First-principles data

ZnInGaO4 (zinc indium gallium oxide) (R3m), point defect Fe_i, ordered model, charge +3, 5 unpaired electrons, no free-carrier scattering, 1e20 defects/cm³ | PBEsol (partly with r²SCAN force constants) + T-matrix and Boltzmann transport (remark: the same calculation in r2SCAN missed its lab check on dopants that give free carriers; the defect's scattering is probably a little low; leaves out scattering by the defect's spin or reorientation; the real, disordered material conducts heat much less well) | average phonon-defect scattering rate at 0.5 THz: 0.086 ns⁻¹
4H-SiC (P63mc), point defect K_Si, 4H polytype, quasi-cubic (k) Si site, charge +1, 2 unpaired electrons, no free-carrier scattering, 1e20 defects/cm³ | HSE06 (partly with r²SCAN force constants) + T-matrix and Boltzmann transport (remark: the same calculation in r2SCAN missed its lab check on dopants that give free carriers; the defect's scattering is probably a little low; leaves out scattering by the defect's spin or reorientation; from a small supercell, whose images affect the defect strongly) | average phonon-defect scattering rate at 2 THz: 1.2 ns⁻¹ | average phonon-defect scattering rate at 3 THz: 10 ns⁻¹ | average phonon-defect scattering rate at 4 THz: 180 ns⁻¹ | average phonon-defect scattering rate at 6 THz: 110 ns⁻¹ | average phonon-defect scattering rate at 8 THz: 120 ns⁻¹ | average phonon-defect scattering rate at 12 THz: 110 ns⁻¹
m-ZrO2, point defect Ge_Zr, neutral, 1e20 defects/cm³ | r²SCAN + T-matrix and Boltzmann transport (remark: this method missed its lab check; the host's anharmonic force constants fit less well than usual) | average phonon-defect scattering rate at 1.5 THz: 1.3 ns⁻¹ | average phonon-defect scattering rate at 2 THz: 4.6 ns⁻¹ | average phonon-defect scattering rate at 3 THz: 62 ns⁻¹ | average phonon-defect scattering rate at 4 THz: 85 ns⁻¹ | average phonon-defect scattering rate at 6 THz: 79 ns⁻¹ | average phonon-defect scattering rate at 8 THz: 120 ns⁻¹
GaN (gallium nitride), point defect Mn_Ga, charge +2, 2 unpaired electrons, no free-carrier scattering, 1e20 defects/cm³ | HSE06 (partly with r²SCAN force constants) + T-matrix and Boltzmann transport (remark: the same calculation in r2SCAN missed its lab check on dopants that give free carriers; the defect's scattering is probably a little low; leaves out scattering by the defect's spin or reorientation; the change in the bonds probably reaches beyond the atoms calculated; from a small supercell, whose images affect the defect strongly) | average phonon-defect scattering rate at 1 THz: 0.015 ns⁻¹ | average phonon-defect scattering rate at 1.5 THz: 0.089 ns⁻¹ | average phonon-defect scattering rate at 2 THz: 0.33 ns⁻¹ | average phonon-defect scattering rate at 3 THz: 2.3 ns⁻¹ | average phonon-defect scattering rate at 4 THz: 12 ns⁻¹ | average phonon-defect scattering rate at 6 THz: 59 ns⁻¹
beta-Ga2O3 (C2/m), point defect W_Ga, octahedral Ga site, charge +2, 1 unpaired electron, no free-carrier scattering, 1e20 defects/cm³ | PBEsol (partly with r²SCAN force constants) + T-matrix and Boltzmann transport (remark: the same calculation in r2SCAN missed its lab check on dopants that give free carriers; the defect's scattering is probably a little low; leaves out scattering by the defect's spin or reorientation; the longest shear waves are probably too slow) | average phonon-defect scattering rate at 1 THz: 0.74 ns⁻¹
diamond-cubic Ge (Fd-3m), Mn on Ge's site, neutral, 3 unpaired electrons, 1e20 defects/cm³ | PBEsol (partly with r²SCAN force constants) + T-matrix and Boltzmann transport (remark: the same calculation in r2SCAN missed its lab check; leaves out scattering by the defect's spin or reorientation; from a small supercell, whose images affect the defect strongly; the host's gap nearly or wholly closes in this functional) | average phonon-defect scattering rate at 0.5 THz: 0.43 ns⁻¹ | average phonon-defect scattering rate at 1 THz: 15 ns⁻¹ | average phonon-defect scattering rate at 1.5 THz: 140 ns⁻¹ | average phonon-defect scattering rate at 2 THz: 91 ns⁻¹ | average phonon-defect scattering rate at 3 THz: 72 ns⁻¹ | average phonon-defect scattering rate at 4 THz: 10 ns⁻¹
zinc-blende InP (F-43m), interstitial Au, charge +1, no free-carrier scattering, 1e20 defects/cm³ | r²SCAN + T-matrix and Boltzmann transport (remark: this method missed its lab check on dopants that give free carriers; the defect's scattering is probably a little low) | average phonon-defect scattering rate at 0.5 THz: 0.35 ns⁻¹ | average phonon-defect scattering rate at 1 THz: 190 ns⁻¹ | average phonon-defect scattering rate at 1.5 THz: 74 ns⁻¹ | average phonon-defect scattering rate at 2 THz: 76 ns⁻¹ | average phonon-defect scattering rate at 3 THz: 85 ns⁻¹
monoclinic HfO2 (P21/c), Cr on Hf's site, charge -1, 3 unpaired electrons, no free-carrier scattering, 1e20 defects/cm³ | r²SCAN + T-matrix and Boltzmann transport (remark: this method missed its lab check on dopants that give free carriers; the defect's scattering is probably a little low; leaves out scattering by the defect's spin or reorientation; the host's anharmonic force constants fit less well than usual) | average phonon-defect scattering rate at 1.5 THz: 1.3 ns⁻¹ | average phonon-defect scattering rate at 2 THz: 4.2 ns⁻¹ | average phonon-defect scattering rate at 3 THz: 28 ns⁻¹ | average phonon-defect scattering rate at 4 THz: 55 ns⁻¹ | average phonon-defect scattering rate at 6 THz: 61 ns⁻¹ | average phonon-defect scattering rate at 8 THz: 100 ns⁻¹
wurtzite ZnO, K substitutional on Zn, charge -1, defect conc. 1E20 cm-3, w/o free-carrier scattering | r²SCAN + T-matrix and Boltzmann transport (remark: this method missed its lab check on dopants that give free carriers; the defect's scattering is probably a little low) | average phonon-defect scattering rate at 1.5 THz: 11 ns⁻¹ | average phonon-defect scattering rate at 2 THz: 92 ns⁻¹ | average phonon-defect scattering rate at 3 THz: 55 ns⁻¹ | average phonon-defect scattering rate at 4 THz: 44 ns⁻¹
wurtzite BeO, point defect As_O, neutral, 1 unpaired electron, 1e20 defects/cm³ | HSE06 (partly with r²SCAN force constants) + T-matrix and Boltzmann transport (remark: the same calculation in r2SCAN missed its lab check; leaves out scattering by the defect's spin or reorientation; from a small supercell, whose images affect the defect strongly) | average phonon-defect scattering rate at 3 THz: 12 ns⁻¹ | average phonon-defect scattering rate at 4 THz: 200 ns⁻¹ | average phonon-defect scattering rate at 6 THz: 280 ns⁻¹ | average phonon-defect scattering rate at 8 THz: 180 ns⁻¹ | average phonon-defect scattering rate at 12 THz: 150 ns⁻¹ | average phonon-defect scattering rate at 16 THz: 170 ns⁻¹
alpha-Al2O3, point defect Cr_Al, charge -1, 4 unpaired electrons, no free-carrier scattering, 1e20 defects/cm³ | PBEsol (partly with r²SCAN force constants) + T-matrix and Boltzmann transport (remark: the same calculation in r2SCAN missed its lab check on dopants that give free carriers; the defect's scattering is probably a little low; leaves out scattering by the defect's spin or reorientation; sensitive to a small gap between the defect's levels) | average phonon-defect scattering rate at 2 THz: 1.0 ns⁻¹ | average phonon-defect scattering rate at 3 THz: 7.6 ns⁻¹ | average phonon-defect scattering rate at 4 THz: 50 ns⁻¹ | average phonon-defect scattering rate at 6 THz: 160 ns⁻¹ | average phonon-defect scattering rate at 8 THz: 120 ns⁻¹ | average phonon-defect scattering rate at 12 THz: 120 ns⁻¹
ZnSe (zinc selenide), point defect Si_Zn, charge +2, no free-carrier scattering, 1e20 defects/cm³ | r²SCAN + T-matrix and Boltzmann transport (remark: this method missed its lab check on dopants that give free carriers; the defect's scattering is probably a little low) | average phonon-defect scattering rate at 0.5 THz: 0.029 ns⁻¹ | average phonon-defect scattering rate at 1 THz: 0.57 ns⁻¹ | average phonon-defect scattering rate at 1.5 THz: 8.5 ns⁻¹ | average phonon-defect scattering rate at 2 THz: 67 ns⁻¹ | average phonon-defect scattering rate at 3 THz: 79 ns⁻¹